[scalar-relativistic Hartree-Fock] an isolated pair of neutral Fe and Sr atoms, lowest electronic state found, head-on collision, by centre-of-mass energy (remark: not checked against measurements): distance of closest approach at 3000 eV = 0.4035 angstrom
[scalar-relativistic LDA] an isolated pair of neutral F and Re atoms, lowest electronic state found, head-on collision, by centre-of-mass energy (remark: not checked against measurements; lacks spin-orbit coupling, which matters here): distance of closest approach at 1 eV = 1.394 angstrom, distance of closest approach at 3 eV = 1.348 angstrom, distance of closest approach at 10 eV = 1.242 angstrom, distance of closest approach at 30 eV = 1.093 angstrom, distance of closest approach at 100 eV = 0.886 angstrom
[scalar-relativistic LDA] P–Rb pair (neutral atoms, isolated), lowest electronic state found, head-on collision, by centre-of-mass energy (remark: not checked against measurements): distance of closest approach at 1 eV = 2.039 angstrom, distance of closest approach at 3 eV = 1.838 angstrom, distance of closest approach at 10 eV = 1.574 angstrom, distance of closest approach at 30 eV = 1.321 angstrom, distance of closest approach at 100 eV = 1.034 angstrom, distance of closest approach at 300 eV = 0.756 angstrom
[scalar-relativistic Hartree-Fock] Na–Sb pair (neutral atoms, isolated), lowest electronic state found, head-on collision, by centre-of-mass energy (remark: not checked against measurements): distance of closest approach at 1000 eV = 0.514 angstrom, distance of closest approach at 3000 eV = 0.3438 angstrom
[scalar-relativistic CCSD(T)] F–Tc pair (neutral atoms, isolated), lowest electronic state found, head-on collision, by centre-of-mass energy (remark: not checked against measurements): distance of closest approach at 1 eV = 1.441 angstrom, distance of closest approach at 3 eV = 1.389 angstrom, distance of closest approach at 10 eV = 1.257 angstrom, distance of closest approach at 30 eV = 1.074 angstrom, distance of closest approach at 100 eV = 0.848 angstrom, distance of closest approach at 300 eV = 0.657 angstrom
[scalar-relativistic PBE0] an isolated pair of neutral Zn and Os atoms, lowest electronic state found, head-on collision, by centre-of-mass energy (remark: not checked against measurements): distance of closest approach at 300 eV = 0.877 angstrom, distance of closest approach at 1000 eV = 0.658 angstrom, distance of closest approach at 3000 eV = 0.4847 angstrom
[scalar-relativistic Hartree-Fock] Si–Re pair (neutral atoms, isolated), lowest electronic state found, head-on collision, by centre-of-mass energy (remark: not checked against measurements; lacks spin-orbit coupling, which matters here): distance of closest approach at 1 eV = 1.915 angstrom, distance of closest approach at 3 eV = 1.803 angstrom, distance of closest approach at 10 eV = 1.578 angstrom, distance of closest approach at 30 eV = 1.330 angstrom, distance of closest approach at 100 eV = 1.046 angstrom, distance of closest approach at 300 eV = 0.802 angstrom
[scalar-relativistic PBE0] an isolated pair of neutral F and Ga atoms, lowest electronic state found, head-on collision, by centre-of-mass energy (remark: not checked against measurements): distance of closest approach at 1000 eV = 0.4078 angstrom, distance of closest approach at 3000 eV = 0.2651 angstrom
[scalar-relativistic LDA] Be–Ta pair (neutral atoms, isolated), lowest electronic state found, head-on collision, by centre-of-mass energy (remark: not checked against measurements; lacks spin-orbit coupling, which matters here): distance of closest approach at 1 eV = 1.638 angstrom, distance of closest approach at 3 eV = 1.491 angstrom, distance of closest approach at 10 eV = 1.258 angstrom, distance of closest approach at 30 eV = 1.025 angstrom, distance of closest approach at 100 eV = 0.786 angstrom
[scalar-relativistic r2SCAN] Mg–Hg pair (neutral atoms, isolated), lowest electronic state found, head-on collision, by centre-of-mass energy (remark: not checked against measurements): distance of closest approach at 1000 eV = 0.560 angstrom, distance of closest approach at 3000 eV = 0.3876 angstrom
[scalar-relativistic LDA] N–Pd pair (neutral atoms, isolated), lowest electronic state found, head-on collision, by centre-of-mass energy (remark: not checked against measurements): distance of closest approach at 1 eV = 1.350 angstrom, distance of closest approach at 3 eV = 1.298 angstrom, distance of closest approach at 10 eV = 1.182 angstrom, distance of closest approach at 30 eV = 1.020 angstrom, distance of closest approach at 100 eV = 0.813 angstrom, distance of closest approach at 300 eV = 0.630 angstrom
[scalar-relativistic ωB97M-V] Ge–La pair (neutral atoms, isolated), lowest electronic state found, head-on collision, by centre-of-mass energy (remark: not checked against measurements): distance of closest approach at 1000 eV = 0.667 angstrom, distance of closest approach at 3000 eV = 0.4717 angstrom